With r2SCAN meta-GGA, we obtain for Ga2SiS in I-42d a shear modulus (Hill average) of 40.30 GPa, a Young's modulus (Hill average) of 101.0 GPa, an elastic constant C11 of 102.0 GPa, an elastic constant C12 of 53.62 GPa, an elastic constant C13 of 47.52 GPa and an elastic constant C33 of 110.9 GPa.
Calculations on AlGa3S4Se2 in Cm with r2SCAN meta-GGA (remark: doubtful) yield a mean electron effective mass of 0.49 m_e.
Calculations on the (110) surface of Mn2FeGa in Fm-3m (8.2 Å film) with HSE12 yield a density of states within about 0.2 eV of the Fermi level of 0.239 states/eV per atom, a spin polarisation near the Fermi level of 15.16 % and a largest spin moment on one atom of 4.061 μB.
Calculations on a (010)-oriented film of Zr3Pt3ZnAl2 (about 12 Å thick ({10-10} on the underlying hexagonal axes)) with DFT (PBEsol) yield a work function of 4.07 eV.
With AM05, we obtain for the (100) surface plane of YBiSe in P4/nmm (10.6 Å film) a work function of 4.35 eV.
Calculations on the (110) surface plane of WCrFeAl in F-43m (6.2 Å film) with HSEsol yield a net magnetic moment of 1.16 μB/atom.
Calculations on a neutral manganese vacancy defect in MnAgAl2 in P4/mmm (32-atom cell) with vdW-DF2 yield a density of states within about 0.4 eV of the Fermi level of 0.448 states/eV per atom, a spin polarisation near the Fermi level of -19.95 %, a net spin moment of the cell of 14.32 μB and a largest spin moment on one atom of 2.370 μB.
With r2SCAN meta-GGA, we obtain for Ta3ReSe8 in Imm2 a density of states within about 0.4 eV of the Fermi level of 0.365 states/eV per atom.